| compound | symmetry | case | method | remark | result | lab value |
|---|---|---|---|---|---|---|
| Ru8Ni | I4/mmm | - | DFT-PBEsol | - | D(E) averaged from about 0.2 eV below to about 0.2 eV above EF 1.046 states/eV per atom; Voigt–Reuss–Hill shear modulus 195.0 GPa; polycrystalline Young's modulus (Hill) 487.8 GPa; C11 609.6 GPa; C12 133.9 GPa; C13 235.2 GPa | - |
| A15 V3Ge | Pm-3n, cubic | - | DFT-PBEsol | - | D(E) averaged from about 0.2 eV below to about 0.2 eV above EF 1.556 states/eV per atom | - |
| Pt2In | P6_3/mmc, hexagonal | biaxial ε∥ = +1%, (0001) plane | DFT (LDA) | - | D(E) averaged from about 0.2 eV below to about 0.2 eV above EF 0.347 states/eV per atom | - |
| Tl2WBr6 | Fm-3m, cubic | biaxial ε∥ = -1%, (111) plane | DFT-r2SCAN | - | D(E) averaged from about 0.2 eV below to about 0.2 eV above EF 1.105 states/eV per atom; ΔE vs. the undeformed cell 0.713 meV atom⁻¹; half-trace of the in-plane stress tensor (compression negative) -0.426 GPa | - |
| Sn2SiGe2 | R3m, rhombohedral | - | DFT (LDA) | - | D(E) averaged from about 0.2 eV below to about 0.2 eV above EF 0.087 states/eV per atom | - |
| Au5Cu3 | I4mm, tetragonal | at 8 GPa | HSE03 | - | D(E) averaged from about 0.2 eV below to about 0.2 eV above EF 0.228 states/eV per atom | - |
| nickel carbide | P6_322, hexagonal | - | OFR2 | - | D(E) averaged from about 0.2 eV below to about 0.2 eV above EF 0.657 states/eV per atom | - |
| Ba4Pd2Au | R-3m, rhombohedral | at the lattice parameters of Ca4Pd2Au | vdW-DF-C09 | - | D(E) averaged from about 0.2 eV below to about 0.2 eV above EF 0.347 states/eV per atom | - |
| CaFeNiSi2 | I-4m2, tetragonal | biaxial ε∥ = -2%, (001) plane | DFT-HSE06 | - | D(E) averaged from about 0.2 eV below to about 0.2 eV above EF 0.238 states/eV per atom; ΔE vs. the undeformed cell 10.63 meV atom⁻¹; half-trace of the in-plane stress tensor (compression negative) -5.801 GPa | - |
| Sr2Pd3CdBi4 | P-4m2, tetragonal | - | DFT-PBEsol | doubtful | D(E) averaged from about 0.2 eV below to about 0.2 eV above EF 0.312 states/eV per atom | - |
| Pt8Cd | I4/mmm, tetragonal | - | LDA (VWN) | - | D(E) averaged from about 0.2 eV below to about 0.2 eV above EF 1.099 states/eV per atom | - |
| L10 FeNi | - | +1.2% [001] uniaxial strain | PBEsol+SOC | - | D(E) averaged from about 0.2 eV below to about 0.2 eV above EF 0.646 states/eV per atom; largest on-site spin moment 2.547 Bohr magnetons; largest single-atom μ_orb (magnitude) 0.052 Bohr magnetons | unstrained Fe0.5Ni0.5 (alloy, Fm-3m): ordered moment 2.54 μB (single crystal, for Fe, 300 K, disordered, neutron scattering) |
| TaCu2 | Fd-3m, cubic | biaxial ε∥ = -0.8%, (110) plane | DFT-PBEsol | - | D(E) averaged from about 0.2 eV below to about 0.2 eV above EF 1.700 states/eV per atom; ΔE vs. the undeformed cell 1.404 meV atom⁻¹; half-trace of the in-plane stress tensor (compression negative) -2.094 GPa | - |
| Ti3Sn | Pm-3m | on the lattice of Sc3Sn | r2SCAN+SOC | - | D(E) averaged from about 0.2 eV below to about 0.2 eV above EF 0.888 states/eV per atom; largest on-site spin moment 1.252 Bohr magnetons; largest single-atom μ_orb (magnitude) 0.022 Bohr magnetons | - |
| HfZr2Ag | P4/mmm, tetragonal | biaxial ε∥ = -1%, (110) plane | DFT-PBEsol | - | D(E) averaged from about 0.2 eV below to about 0.2 eV above EF 0.780 states/eV per atom; average electron speed at the Fermi level 2.952 10⁵ m/s; ΔE vs. the undeformed cell 1.915 meV atom⁻¹; half-trace of the in-plane stress tensor (compression negative) -1.395 GPa | - |
| Ti2Ni4ZnAl | P-3m1, trigonal | -3.6% [1-100] uniaxial strain | optB86b-vdW | - | D(E) averaged from about 0.2 eV below to about 0.2 eV above EF 0.770 states/eV per atom | - |
| GdAu2Ge2 | I4/mmm | - | DFT-PBEsol | - | D(E) averaged from about 0.2 eV below to about 0.2 eV above EF 0.468 states/eV per atom; DOS spin polarization near EF -45.12 %; largest on-site spin moment 6.725 Bohr magnetons | - |
| Mg6CdAl | P4/mmm, tetragonal | - | DFT-r2SCAN | - | D(E) averaged from about 0.2 eV below to about 0.2 eV above EF 0.361 states/eV per atom | - |
| NaAuTe2 | C2/m, monoclinic | biaxial ε∥ = +1%, (001) plane | DFT-r2SCAN | - | D(E) averaged from about 0.2 eV below to about 0.2 eV above EF 0.163 states/eV per atom; average electron speed at the Fermi level 8.557 10⁵ m/s; ΔE vs. the undeformed cell 0.996 meV atom⁻¹; half-trace of the in-plane stress tensor (compression negative) 0.524 GPa | - |
| ScTe | P63/mmc | -1% biaxial strain in the (0001) plane | DFT-HSE06 | - | D(E) averaged from about 0.2 eV below to about 0.2 eV above EF 0.436 states/eV per atom; ΔE vs. the undeformed cell 1.287 meV atom⁻¹; half-trace of the in-plane stress tensor (compression negative) -0.825 GPa | - |
| Sb2AsTe | R-3m, rhombohedral | - | optB86b-vdW | doubtful | D(E) averaged from about 0.2 eV below to about 0.2 eV above EF 0.670 states/eV per atom; average electron speed at the Fermi level 9.789 10⁵ m/s | - |
| platinum | R-3m, rhombohedral | - | rev-vdW-DF2 | - | D(E) averaged from about 0.2 eV below to about 0.2 eV above EF 1.891 states/eV per atom; average electron speed at the Fermi level 3.422 10⁵ m/s | - |
| Nb5Te4 | I4/m, tetragonal | +2% [001] uniaxial strain | MS-B86bl | - | D(E) averaged from about 0.2 eV below to about 0.2 eV above EF 0.621 states/eV per atom | - |
| TiAgCu2 | Pmm2, orthorhombic | - | DFT-PBEsol | - | D(E) averaged from about 0.2 eV below to about 0.2 eV above EF 0.451 states/eV per atom | - |
| Ca2IrZnC | P4/mmm, tetragonal | - | DFT-PBEsol | - | D(E) averaged from about 0.2 eV below to about 0.2 eV above EF 0.455 states/eV per atom; Voigt–Reuss–Hill shear modulus 45.37 GPa; polycrystalline Young's modulus (Hill) 114.9 GPa; C11 144.7 GPa; C12 8.58 GPa; C13 28.50 GPa | - |
| W2MoTe6 | C2/m, monoclinic | - | rev-vdW-DF2 | - | D(E) averaged from about 0.2 eV below to about 0.2 eV above EF 0.476 states/eV per atom | - |
| AgMnAuAsTe4 | I-4 | - | AM05 | - | D(E) averaged from about 0.2 eV below to about 0.2 eV above EF 0.291 states/eV per atom; DOS spin polarization near EF 59.86 %; largest on-site spin moment 3.905 Bohr magnetons | - |
| Co4Cu3 | I4/mmm, tetragonal | -1% [100] uniaxial strain | DFT-r2SCAN | - | D(E) averaged from about 0.2 eV below to about 0.2 eV above EF 0.617 states/eV per atom; DOS spin polarization near EF -58.06 %; largest on-site spin moment 1.788 Bohr magnetons | - |
| Ir3AgCu2 | P3m1 | - | r2SCAN+rVV10 | - | D(E) averaged from about 0.2 eV below to about 0.2 eV above EF 0.796 states/eV per atom | - |
| TaTi2SiC4 | P3m1 | -4.5% biaxial strain in the (10-10) plane, other dimensions held | HISS | - | D(E) averaged from about 0.2 eV below to about 0.2 eV above EF 0.172 states/eV per atom; ΔE vs. the undeformed cell 81.30 meV atom⁻¹; half-trace of the in-plane stress tensor (compression negative) -25.27 GPa | - |
| SrPtGa6 | P4/mmm, tetragonal | - | optB88-vdW | - | D(E) averaged from about 0.2 eV below to about 0.2 eV above EF 0.322 states/eV per atom | - |
| lanthanum cobalt oxide | Imma, orthorhombic | - | optB86b-vdW | - | D(E) averaged from about 0.2 eV below to about 0.2 eV above EF 0.386 states/eV per atom; largest on-site spin moment 0.000 Bohr magnetons | - |